Computed values

[r2SCAN] Zr₈ON₂ (space group C2/m, monoclinic), (110)-oriented surface, O termination above Zr: WF = 3.4 eV
[r2SCAN+rVV10] anti-Th3P4-type Pr₄Bi₃, (100)-oriented surface, Bi termination above 2 Pr: WF = 3.5 eV
[r2SCAN] PdAgAu2 (space group P4/mmm), (001) surface, ending in PdAg over 2 Au: WF = 4.7 eV
[r2SCAN] SrP₂ (space group P2₁/c, monoclinic), (11-1)-oriented surface, P termination above P, Sr and P: WF = 3.5 eV
[r2SCAN] La₂MnIr₃ (space group R-3m, rhombohedral), (01-12)-oriented surface, MnIr termination above La: WF = 3.7 eV
[r2SCAN] NdNiAl (space group P-62m, hexagonal), (11-20)-oriented surface, Al termination above 2 Nd: WF = 2.9 eV
[r2SCAN] MoAl5 (space group P321), (0001) surface, ending in 3 Al over MoAl2, 3 Al, MoAl2, 3 Al, MoAl2, 3 Al, MoAl2, 3 Al, MoAl2, 3 Al and Al: WF = 4.3 eV
[r2SCAN] beta-TiFeH (space group Pmma, orthorhombic), (100)-oriented surface, half a plane of H termination above TiFe: WF = 4.5 eV
[r2SCAN] CmSi₂ (space group I4₁/amd, tetragonal), (001)-oriented surface, Si termination above Cm: WF = 4.5 eV
[r2SCAN] Zr₃AlN (space group Cmcm, orthorhombic), (010)-oriented surface, half a plane of Al termination above 2 Zr: WF = 3.8 eV
[r2SCAN] Ca₃Ga₄Ge₂ (space group C2/m, monoclinic), (100)-oriented surface, Ga termination above Ga: WF = 4.0 eV
[r2SCAN] Fe₇Si (space group I4/mmm, tetragonal), (101)-oriented surface, Fe termination above Fe, Fe, Fe, Fe, Fe and Si: WF = 4.1 eV
[r2SCAN] La2Pd3AlSi4 (space group P-4m2), (001) surface, ending in Pd over 2 Si: WF = 4.6 eV
[r2SCAN] HfNiCuIn (space group F-43m, cubic), (100)-oriented surface, half a plane of NiCu termination above HfIn: WF = 4.3 eV
[r2SCAN] Zr2SbP (space group P63/mmc), (0001) surface, ending in Zr over P: WF = 4.0 eV
[r2SCAN] RhZn₅ (space group Immm, orthorhombic), (011)-oriented surface, half a plane of Zn termination above Zn and Zn: WF = 4.3 eV
[r2SCAN] Sc₃In₂Ga (space group P4/mmm, tetragonal), (001)-oriented surface, In termination above Sc and In: WF = 4.1 eV
[r2SCAN] Sc₅Bi₃S (space group P6₃/mcm, hexagonal), (0001)-oriented surface, ScS (out of Sc₂S) termination above Sc₃Bi₃: WF = 3.3 eV
[r2SCAN] La₂NiIrZn₄ (space group Amm2, orthorhombic), (100)-oriented surface, half a plane of Zn termination above LaNi: WF = 3.6 eV
[r2SCAN] MgHfRhIr (space group F-43m, cubic), (100)-oriented surface, RhIr termination above MgHf: WF = 4.3 eV
[r2SCAN] HfNb₂C₂ (space group Immm, orthorhombic), (001)-oriented surface, C termination above Nb: WF = 3.8 eV
[r2SCAN] SrAuIn (space group Pnma, orthorhombic), (101)-oriented surface, SrAu termination above Sr: WF = 2.5 eV
[r2SCAN] Ba₂Mg₁₇ (space group R-3m, rhombohedral), (11-20)-oriented surface, half a plane of Mg termination above Mg: WF = 3.6 eV
[r2SCAN] Nb2Co21B6 (space group Fm-3m), (100) surface, ending in 4 Co over 4 Co and B: WF = 4.7 eV
[r2SCAN] HfSn₂ (space group P6₂22, hexagonal), (0001)-oriented surface, HfSn₂ termination above HfSn₂: WF = 4.0 eV
[r2SCAN] SrPtGe₃ (space group I4mm, tetragonal), (001)-oriented surface, Pt termination above 2 Ge: WF = 4.9 eV
[r2SCAN] BaPd₃Cu₂ (space group P6/mmm, hexagonal), (0001)-oriented surface, 3 Pd termination above BaCu₂: WF = 5.1 eV
[r2SCAN] Zr₂₁S₈ (space group I4/m, tetragonal), (100)-oriented surface, Zr termination above S: WF = 3.4 eV
[r2SCAN] ZrAuGa (space group P-6m2), (10-10) surface, ending in half a plane of Au over Zr: WF = 4.6 eV
[r2SCAN] Ho5Mg24 (space group I-43m), (211) surface, ending in Ho over 2 Mg: WF = 3.3 eV
[r2SCAN] Sr₆Pt(CN₂)₂N₃ (space group P2₁2₁2, orthorhombic), (110)-oriented surface, 2 Sr termination above N, C, Sr, N, 2 N, N, Sr, C, N, 2 Sr, Sr, N, Sr, N and N: WF = 2.5 eV
[r2SCAN] Li₃Ta₁₂O₃₁ (space group Pm, monoclinic), (001)-oriented surface, O termination above O and Ta₂O₂: WF = 5.7 eV